First-principles data

BiRhS (P2₁3, #198), holes by r²SCAN + spin-orbit coupling (remark: The undoped crystal's own electrons and holes change the coefficient by 10 μV/K or more up to 10¹⁹ per cm³ at 600 K and up to 10²⁰ at 900 K, and the second set's often at heavier doping and lower temperature too. Those values hang on the gap, and on giving electrons and holes the same relaxation time. r2SCAN usually makes a gap too narrow. HSE06 gives these bands a gap of 0.74 eV) -> Seebeck coefficient S at T = 900 K and doping concentration 1e+18 cm⁻³ 110 μV/K, Seebeck coefficient S at T = 900 K and doping concentration 1e+19 cm⁻³ 157 μV/K, Seebeck coefficient S at T = 900 K and doping concentration 1e+20 cm⁻³ 264 μV/K, Seebeck coefficient S at T = 900 K and doping concentration 1e+21 cm⁻³ 121 μV/K
CaPd(BO₃)₂ (R3̄, #148), holes by r²SCAN + spin-orbit coupling -> Seebeck coefficient S at T = 900 K and doping concentration 1e+18 cm⁻³ 857 μV/K, Seebeck coefficient S at T = 900 K and doping concentration 1e+19 cm⁻³ 659 μV/K, Seebeck coefficient S at T = 900 K and doping concentration 1e+20 cm⁻³ 460 μV/K, Seebeck coefficient S at T = 900 K and doping concentration 1e+21 cm⁻³ 263 μV/K